Computed values

Task: estimate the PW91 result for gamma′-Fe4N in Pm-3m (spins alternating (111) planes).
Answer: density of states within about 0.4 eV of the Fermi energy 1.334 states/eV per atom and largest atomic spin magnetic moment 2.735 Bohr magnetons
Experiment gives Fe4N (fcc, Pm-3m) an ordered moment of 2.98 μB (for Fe, 300 K, one of two Fe sublattices).

Task: estimate the PBEsol result for NbTa₂PS₁₀ in Pmm2, no. 25 (at 1.5 GPa) (remark: doubtful: the cells may differ in a second way, such as a distortion that only some of them made, so their differences needn't come from the stated change).
Answer: density of states within about 0.4 eV of the Fermi energy 0.402 states/eV per atom

Q: What does r2SCAN+D3(BJ) give for NbW₃S₄Te₄ in Pm, no. 6 (under biaxial strain of +2.4% in the (010) plane, other dimensions fixed)?
A: The density of states within about 0.4 eV of the Fermi energy is 0.336 states/eV per atom, the total energy per atom referenced to zero strain is 8.321 meV atom⁻¹ and the average in-plane stress (tensile positive) is 2.193 GPa.

Q: What does r2SCAN give for TiWC in Pna2₁, no. 33 (lattice parameters set to WMoC values)?
A: The density of states within about 0.4 eV of the Fermi energy is 0.391 states/eV per atom.

Q: What does r2SCAN give for In₆Au₆Zr₃Hf in I4̄2m, no. 121 (biaxially strained by -1.6% in the (001) plane)?
A: The density of states within about 0.4 eV of the Fermi energy is 0.587 states/eV per atom and the average in-plane stress (tensile positive) is -2.697 GPa.

Task: estimate the PBEsol result for ZnCd₃Pb₂Se₆ in P4/mmm, no. 123 (at 2 GPa).
Answer: density of states within about 0.4 eV of the Fermi energy 0.186 states/eV per atom

Q: What does r2SCAN+D4 give for In₇CCl₁₂ in R3̄, no. 148?
A: The density of states within about 0.4 eV of the Fermi energy is 0.172 states/eV per atom.

Task: estimate the WC result for Re2MoO9 in P4/mmm (remark: doubtful).
Answer: density of states within about 0.4 eV of the Fermi energy 0.173 states/eV per atom

Q: What does PBE give for Pd3As in I-4 (-1% biaxial strain in the (001) plane)?
A: The density of states within about 0.4 eV of the Fermi energy is 0.432 states/eV per atom.

Q: What does PBEsol give for Sn₂CuAu in P3̄m1, no. 164 (biaxially strained by +3% in the (0001) plane)?
A: The density of states within about 0.4 eV of the Fermi energy is 0.356 states/eV per atom, the total energy per atom referenced to zero strain is 17.45 meV atom⁻¹ and the average in-plane stress (tensile positive) is 4.503 GPa.

Q: What does r2SCAN give for Nb₂ZrHfO₈ in C222, no. 21 (remark: doubtful)?
A: The density of states within about 0.4 eV of the Fermi energy is 0.497 states/eV per atom.

Task: estimate the PBE result for Al₂Cr₃Ta₅C₆ in P3m1, no. 156 (biaxially strained by -1.5% in the (0001) plane) (remark: doubtful).
Answer: density of states within about 0.4 eV of the Fermi energy 0.479 states/eV per atom, spin polarization near the Fermi level 45.07 %, largest atomic spin magnetic moment 1.745 Bohr magnetons and total energy per atom referenced to zero strain 5.366 meV atom⁻¹

Task: estimate the PBEsol result for Ta₄TiZrSi₁₂ in P2, no. 3 (lattice parameters set to ZrTiV₄Si₁₂ values).
Answer: density of states within about 0.4 eV of the Fermi energy 0.232 states/eV per atom

Q: What does PBE give for NbTiO₄ in Pca2₁, no. 29 (remark: doubtful)?
A: The density of states within about 0.4 eV of the Fermi energy is 0.524 states/eV per atom and the spin polarization near the Fermi level is 42.80 %.

Task: estimate the PBEsol result for HfZr5C3N3 in Cm.
Answer: density of states within about 0.4 eV of the Fermi energy 0.239 states/eV per atom

Q: What does r2SCAN give for WZrO₄ in P2/c, no. 13?
A: The density of states within about 0.4 eV of the Fermi energy is 0.595 states/eV per atom.

Q: What does r2SCAN give for Mo₂Ba₃O₇ in I4/mmm, no. 139?
A: The density of states within about 0.4 eV of the Fermi energy is 0.369 states/eV per atom.

Task: estimate the r2SCAN result for Sn₃Ag₂Au₃Pd₄ in P3̄m1, no. 164 (biaxially strained by -2.4% in the (112̄0) plane).
Answer: density of states within about 0.4 eV of the Fermi energy 0.366 states/eV per atom, total energy per atom referenced to zero strain 10.08 meV atom⁻¹ and average in-plane stress (tensile positive) -4.133 GPa

Task: estimate the PBE result for Cd₅Pd₅Sr₂ in P6̄m2, no. 187 (under biaxial strain of +2.4% in the (0001) plane, other dimensions fixed).
Answer: density of states within about 0.4 eV of the Fermi energy 0.423 states/eV per atom, total energy per atom referenced to zero strain 9.893 meV atom⁻¹ and average in-plane stress (tensile positive) 2.986 GPa

Q: What does LDA give for CoNi3Si8 in R-3m (+1.12% shear strain between [1-100] and [11-20])?
A: The density of states within about 0.4 eV of the Fermi energy is 0.205 states/eV per atom, the total energy per atom referenced to zero strain is 0.413 meV atom⁻¹ and the shearing stress is 0.970 GPa.

Task: estimate the PW91 result for Zr₂CN in R3̄m, no. 166.
Answer: density of states within about 0.4 eV of the Fermi energy 0.250 states/eV per atom

Task: estimate the PBEsol result for Al₇Mo₆ in R3̄m, no. 166 (under uniaxial strain of -0.8% in the [112̄0] direction).
Answer: density of states within about 0.4 eV of the Fermi energy 0.562 states/eV per atom, total energy per atom referenced to zero strain 0.926 meV atom⁻¹ and applied uniaxial stress (σ > 0 for tension) -2.392 GPa

Q: What does PBE give for Sn₆Cu₂Pd₃Co in P3̄m1, no. 164 (under uniaxial strain of -3% in the [0001] direction) (remark: doubtful: the average over energy may be far from the value at the Fermi level itself, and can even change the other way)?
A: The density of states within about 0.4 eV of the Fermi energy is 0.494 states/eV per atom.

Q: What does vdW-DF give for ScYN2 in C2/m (on the lattice of ScInN2)?
A: The density of states within about 0.4 eV of the Fermi energy is 0.036 states/eV per atom.

Task: estimate the PBE result for FeCr₅Se₃Te₃ in P3m1, no. 156 (biaxially strained by -1% in the (0001) plane).
Answer: density of states within about 0.4 eV of the Fermi energy 0.698 states/eV per atom, spin polarization near the Fermi level 20.71 % and largest atomic spin magnetic moment 3.590 Bohr magnetons

Task: estimate the GFN1-xTB (tight binding) result for SnSi₅C₄Ge₂ in P3m1, no. 156 (+2.4% [11̄00] uniaxial strain, lateral dimensions fixed).
Answer: density of states within about 0.4 eV of the Fermi energy 0.110 states/eV per atom, total energy per atom referenced to zero strain 5.346 meV atom⁻¹ and applied uniaxial stress (σ > 0 for tension) 4.714 GPa

Task: estimate the PBE result for NbW₂RuO₈ in Cmmm, no. 65 (+4.5% [001] uniaxial strain, lateral dimensions fixed) (remark: doubtful).
Answer: density of states within about 0.4 eV of the Fermi energy 0.347 states/eV per atom

Task: estimate the PBEsol result for Sn₃Cu₂Ag₁₀Sb in Pm, no. 6 (under uniaxial strain of +0.8% in the [010] direction).
Answer: density of states within about 0.4 eV of the Fermi energy 0.255 states/eV per atom, total energy per atom referenced to zero strain 0.341 meV atom⁻¹ and applied uniaxial stress (σ > 0 for tension) 0.670 GPa

Task: estimate the r2SCAN result for Ag2CoSnO4 in C2/m (no spin).
Answer: density of states within about 0.4 eV of the Fermi energy 0.268 states/eV per atom

Q: What does PBEsol give for PbZnCu₂S₄ in Pmn2₁, no. 31?
A: The density of states within about 0.4 eV of the Fermi energy is 0.416 states/eV per atom.

Q: What does PBEsol give for hexagonal CuSe (under biaxial strain of +1.5% in the (0001) plane, other dimensions fixed)?
A: The density of states within about 0.4 eV of the Fermi energy is 0.366 states/eV per atom.

Q: What does r2SCAN give for Pb₂Si₄C₃Ge₃ in P3m1, no. 156?
A: The density of states within about 0.4 eV of the Fermi energy is 0.096 states/eV per atom.